DFT results

At the PBEsol level, a neutral Zn vacancy in Mg3Y3Zn2Al (space group P31m) (27-atom cell) shows a density of states within about 0.4 eV of the Fermi level of 0.741 states/eV per atom. At the MS0 level, a sulfur dopant on a tellurium site (6-fold site) in hexagonal Nb3Te4 (space group P6_3/m) (1 in every 16 substituted) shows a density of states within about 0.4 eV of the Fermi level of 0.397 states/eV per atom. At the r²SCAN level, orthorhombic MoW2O8 (space group Amm2) shows a density of states within about 0.4 eV of the Fermi level of 0.281 states/eV per atom. According to PBEsol, orthorhombic UCrC2 (space group Pnma) has a density of states within about 0.4 eV of the Fermi level of 0.959 states/eV per atom. According to MVS, hexagonal Ta2Nb3VN6 (space group P-6m2) has a density of states within about 0.4 eV of the Fermi level of 0.231 states/eV per atom. According to PBEsol, tetragonal Sc4ZrCu5 (space group P4/mmm) has a density of states within about 0.4 eV of the Fermi level of 0.911 states/eV per atom. At the PBEsol level, a bismuth dopant on a niobium site in cubic NbRu2Al (space group Fm-3m) (dopant: Bi, 25%) shows a density of states within about 0.4 eV of the Fermi level of 0.154 states/eV per atom. According to PBEsol, a germanium dopant on a silicon site in cubic Co2FeSi (space group Fm-3m) (1 in every 8 substituted) has a density of states within about 0.4 eV of the Fermi level of 1.073 states/eV per atom, a spin polarisation near the Fermi level of -66.41 %, a net spin moment of the cell of 43.16 μB and a largest spin moment on one atom of 2.737 μB. At the LDA level, cubic Ti4Co7Ge6 (space group Im-3m) (remark: doubtful: the average over energy may be far from the value at the Fermi level itself, and can even change the other way) shows a density of states within about 0.4 eV of the Fermi level of 0.785 states/eV per atom. According to PBEsol, a calcium dopant on a strontium site in tetragonal SrFeB (space group P4/nmm) (1 in every 8 substituted) has a density of states within about 0.4 eV of the Fermi level of 0.794 states/eV per atom, a spin polarisation near the Fermi level of -29.33 %, a net spin moment of the cell of 6.591 μB and a largest spin moment on one atom of 0.740 μB. According to HSE06, a neutral indium-site vacancy (site 1 of 5) in triclinic In5AlN5As (space group P1) (24-site supercell) (remark: doubtful: a missing or small moment may come from starting with too little spin, or none) has a density of states within about 0.4 eV of the Fermi level of 0.198 states/eV per atom. At the r²SCAN level, a cobalt dopant on a tin site in cubic IrSn2 (space group Fm-3m) (1 in every 16 substituted) shows a density of states within about 0.4 eV of the Fermi level of 0.464 states/eV per atom, a spin polarisation near the Fermi level of -0.93 % and a largest spin moment on one atom of 2.239 μB. At the HSE12s level, a neutral P-on-As antisite (site 1 of 2) in Y8As4PSe3 (space group R-3m) (32-atom cell) shows a density of states within about 0.4 eV of the Fermi level of 0.258 states/eV per atom. At the optB88-vdW level, a niobium dopant on a titanium site in hexagonal SrTiSn3 (space group P6_3/mmc) (1 in every 6 substituted) shows a density of states within about 0.4 eV of the Fermi level of 0.582 states/eV per atom. According to PBEsol, Ni substituting for Mn in Mn3Fe2Si3 (space group P63/mcm) (1 in 12) (remark: doubtful) has a density of states within about 0.4 eV of the Fermi level of 1.028 states/eV per atom, a spin polarisation near the Fermi level of -13.75 %, a net spin moment of the cell of 22.56 μB and a largest spin moment on one atom of 1.889 μB. According to r²SCAN, a neutral Ca vacancy in CaFeB (space group P4/nmm) (24-atom cell) has a density of states within about 0.4 eV of the Fermi level of 0.516 states/eV per atom, a spin polarisation near the Fermi level of -40.81 %, a net spin moment of the cell of 9.881 μB and a largest spin moment on one atom of 1.459 μB. At the HISS level, Si substituting for As in La4Ge2As (space group I-42d) (1 in 4) shows a density of states within about 0.4 eV of the Fermi level of 0.591 states/eV per atom. According to PBEsol, Pb substituting for Ga in La2Ag3GaAl4 (space group P-4m2) (1 in 4) has a density of states within about 0.4 eV of the Fermi level of 0.460 states/eV per atom. At the HSE06 level, a neutral antimony-site vacancy (site 2 of 2) in monoclinic In3NPSb (space group Cm) (36-site supercell) shows a density of states within about 0.4 eV of the Fermi level of 0.100 states/eV per atom. At the SG4 level, a gallium dopant on a silicon site in monoclinic Ge3SiC4 (space group Pm) (1 in every 4 substituted) shows a density of states within about 0.4 eV of the Fermi level of 0.247 states/eV per atom. At the MS-B86bl level, TaNbRu4Rh2 (space group Pmm2) shows a density of states within about 0.4 eV of the Fermi level of 0.914 states/eV per atom. According to PBEsol, neutral boron on the nickel site in trigonal LaNi3GaB (space group P-31m) (36-site supercell) has a density of states within about 0.4 eV of the Fermi level of 0.636 states/eV per atom. According to HSE06, monoclinic Au8Zn2Sn (space group C2/m) has a density of states within about 0.4 eV of the Fermi level of 0.220 states/eV per atom. At the r²SCAN level, a platinum dopant on a nickel site (next to 2 Cu, 6 Fe and 4 Ni) in orthorhombic Fe5Ni6Cu (space group Cmmm) (1 in every 18 substituted) shows a density of states within about 0.4 eV of the Fermi level of 0.608 states/eV per atom, a spin polarisation near the Fermi level of -56.44 %, a net spin moment of the cell of 56.9 μB and a largest spin moment on one atom of 3.154 μB. At the r²SCAN level, trigonal Ca2Pd (space group P31m) shows a density of states within about 0.4 eV of the Fermi level of 0.461 states/eV per atom. At the N12 level, a neutral Sn vacancy (site 1 of 3) in La2AgAu3Sn4 (space group P-4m2) (30-atom cell) shows a density of states within about 0.4 eV of the Fermi level of 0.492 states/eV per atom. At the PBEsol level, a lanthanum dopant on an yttrium site (next to 2 Au and 4 Se) in tetragonal Y5AuSe4 (space group I4/m) (1 in every 20 substituted) shows a density of states within about 0.4 eV of the Fermi level of 0.458 states/eV per atom. At the HSE06 level, neutral antimony on the gold site in rhombohedral AuSn2Sb (space group R-3m) (28-site supercell) shows a density of states within about 0.4 eV of the Fermi level of 0.385 states/eV per atom. According to r2SCAN+D3(BJ), rhombohedral Pd3Se4 (space group R-3m) has a density of states within about 0.4 eV of the Fermi level of 0.378 states/eV per atom. According to PBEsol, a lead dopant on an aluminum site in orthorhombic Au6CuAl2 (space group Fmmm) (1 in every 6 substituted) has a density of states within about 0.4 eV of the Fermi level of 0.304 states/eV per atom. According to r2SCAN+SOC, hexagonal Ta2NbN3 (space group P6_3/mmc) has a density of states within about 0.4 eV of the Fermi level of 0.253 states/eV per atom. According to MS-PBEl, neutral hafnium on the scandium site (next to 12 Al and 4 Sc) in monoclinic Sc3HfAl8 (space group Cm) (36-site supercell) has a density of states within about 0.4 eV of the Fermi level of 0.432 states/eV per atom.